Simulation summary

Q: What does r²SCAN give for an O atom (bonded to 2 Ga and 1 Zn; 2.99 Å from the defect) at interstitial H (charge +1; as a hydroxyl; nearest metals In at 2.4 Å, In at 2.6 Å, Ga at 2.9 Å, Ga at 3.0 Å and Zn at 3.2 Å) in InGaZnO4 in a low-density amorphous state at 5.24 g/cm³ (remark: not checked against measurements; a learned potential made the glass; without the cell's charged background, about 0.2 eV higher per unit of positive charge; with the core hole its sign may differ)?
A: The O 1s binding energy shift without final-state effects, relative to the O average in the defect-free film is -0.20 eV and the defect-induced initial-state shift in the O 1s binding energy of the same atom is 0.34 eV.